r2SCAN gives B3Al4P3As4 in R3m a mean atomic volume of 18.0 Å³ per atom.

AM05 predicts that ordered Si$_{0.5}$Ge$_{0.5}$C in #115 has a formation energy referenced to the F$\bar{4}$3m phases of SiC and GeC of 7.519 meV/atom.

r2SCAN+D4 predicts that C$_{4}$O$_{6}$ in #14 has a mean atomic volume of 11.0 Å³ per atom.

r2SCAN predicts that Se$_{2}$Te$_{2}$VW in #187 (remark: doubtful: the gap is so narrow that the bands may be crossed or inverted) has a calculated E$_{gap}$ of 0.11 eV.

PBEsol predicts that HfAuAl in F-43m (remark: doubtful) has a hole effective mass (harmonic mean over directions) of 1.083 m₀.

PBEsol+DMFT predicts that Al$_{6}$Fe$_{3}$Mn in #38 has a largest local d moment surviving at long times in the paramagnet of 1.628 μB, a largest instantaneous d-shell magnetic moment of 2.329 μB and a quasiparticle mass enhancement 1/Z of 2.446.

r2SCAN predicts that ordered LuTe$_{0.5}$S$_{0.5}$ in #166 has a phonon-limited in-plane resistivity ρ$_{ab}$ at room temperature of 47.98 μΩ cm, a ρ$_{ph}$(300 K) along c of 210.4 μΩ cm, an electron-phonon coupling constant λ of 0.345 and a 300 K electron mean free path of 9.460 nm.

HISS gives NiSiTi$_{2}$ in #123 a calculated E$_{gap}$ of 0.00 eV.

PBEsol+SOC gives Al$_{2}$Fe$_{3}$Ga in #123 (ε$_{biax}$ = -3.6% in the (001) plane) a calculated E$_{gap}$ of 0.00 eV.

PET-OMAD-S (machine-learned potential) predicts that ordered Mg$_{0.6}$Cd$_{0.4}$O in #71 has a Tr(κ$_{L}$)/3 at room temperature of 6.824 W/(m K) and a lattice thermal conductivity (κ$_{xx}$ + κ$_{yy}$ + κ$_{zz}$)/3 at room temperature with one isotope per element of 6.929 W/(m K).

PBEsol predicts that Ta2WMoP4 in Amm2 has a Debye temperature from elastic constants of 489.9 K.

PBEsol gives Cd$_{2}$MgSc$_{6}$Zn$_{3}$ in #65 a bulk elastic modulus of 74 GPa.

rVV10 gives Pt$_{2}$Se$_{4}$Te$_{2}$Ti in #164 (+2% strain applied along the [11$\bar{2}$0] axis) a mean density of states in a window of roughly ±0.2 eV centred on E$_{F}$ of 0.407 states/eV per atom, a spin polarization near the Fermi level of 54.67 %, a largest local spin magnetic moment μ$_{spin}$ of 0.330 μB, a strain energy of 2.673 meV/atom and a uniaxial stress σ (positive in tension) of 1.781 GPa.

PBEsol predicts that Ba2SeH2 in I4/mmm (+1% biaxial strain in the (100) plane) has a mean atomic volume of 23.5 Å³ per atom.

PET-OMat-S (machine-learned potential) gives Pb2TiSe2S2 in Fmm2 a bulk elastic modulus of 25 GPa.

PBEsol predicts that Al$_{3}$NbPd$_{6}$Ta$_{2}$ in #65 has a mean density of states in a window of roughly ±0.4 eV centred on E$_{F}$ of 0.599 states/eV per atom, a Hill shear modulus of 80.10 GPa, an E$_{Hill}$ of 211.9 GPa, a frequency of the highest optical mode at Γ in the computed cell of 332.1 1/cm, a formation energy referenced to the P4/mmm phases of NbPd$_{2}$Al and TaPd$_{2}$Al of -0.821 meV/atom and a VRH Poisson's ratio of 0.323.